Task: estimate the r²SCAN result for orthorhombic AsNdS (Pnma, no. 62).
Answer: occupied S 3p band center relative to the Fermi level -2.93 eV

Q: What does r²SCAN give for CaBe2Ge2-type As2Ni2Pr?
A: The occupied As 4p band center relative to the Fermi level is -4.25 eV.

Task: estimate the r²SCAN+rVV10 result for rhombohedral STeY2 (R3m, no. 160).
Answer: occupied S 3p band center relative to the Fermi level -5.79 eV

Task: estimate the r²SCAN result for tetragonal LaNi2P2 (P4/nmm, no. 129).
Answer: occupied P 3p band center relative to the Fermi level -4.28 eV